According to harmonic transition-state theory on r2SCAN+rVV10//rev-vdW-DF2, the reaction CH3CH2OH* → CH3CH2O* + H* on Ir(111) precovered with 1.9 (Cp) per nm² (1.61 nm² cell) (remark: the same calculation in rev-vdW-DF2 missed its lab check on clean surfaces' barriers; the layer has a lower arrangement that the search missed; any barrier to entering the layer is left out) has a common logarithm of the reaction probability per surface collision from the gas phase at 300 °C, layer blocking not included of -1.8.